First-principles data

compound & case & functional & remark & surface stress along the cell's 6.73 Å edge (positive if tensile) [N/m] & surface stress perpendicular to the cell's 6.73 Å edge (positive if tensile) [N/m] & magnitude of the shear surface stress along the cell's 6.73 Å edge [N/m] \\
\hline
a free-standing (-111) film of 5 cation layers cut from monoclinic (P21/c) Hf0.5Zr0.5O2 & Hf and Zr in alternate planes, with 2 × (O replaced by NH) on each face per 44 Å² cell & r2SCAN+rVV10 & not checked against measurements & 2.98 & 2.65 & 0.03 \\